crystal & symmetry & case & theory & remark & result \\
\hline
Ag3Ga2AlSe6 & I-4 & Ge substituting for Ga (site 2 of 3), 1 in 4 & DFT (PBEsol) & doubtful & net magnetic moment of the simulation cell (spin only) 0.225 μ_B; max. atomic spin moment ms 0.034 μ_B \\
rhombohedral Bi2 Cs5 Cu1(11-20) surface & R-3m & t_film = 16.1 Å & HSE06 hybrid DFT & - & calculated direct gap Eg,dir 0.524 eV \\
hexagonal Ba4 O9 Ta2 & P63/m & Zr-on-Ta substitution, 1 out of 4 & PBEsol+SOC & - & net magnetic moment of the simulation cell (spin only) 0.999 μ_B; max. atomic spin moment ms 0.383 μ_B; largest absolute orbital contribution to an atom's magnetic moment 0.003 μ_B \\
orthorhombic Ag1 Ga1 Sr2(0 1 0) surface & Amm2 & t_film = 4.5 Å & r2SCAN meta-GGA & - & vacuum work function 2.24 eV \\